First-principles data

amorphous HfO$_{2}$ with a surface F density of 6.7 nm⁻², reaction F* + HfCl4 → Cl* + HfFCl3 at a full inhibitor layer of aniline (bound by aniline → aniline*; 3.3 per nm²), surface cell area 1.19 nm² | rev-vdW-DF2//r2SCAN+rVV10 (remark: not checked against measurements; one patch of a glass that a learned potential made; the slab has a lower form) | energy of the adsorbed products relative to the separated reactants -0.44 eV | reaction energy including product desorption, relative to the separated reactants 0.01 eV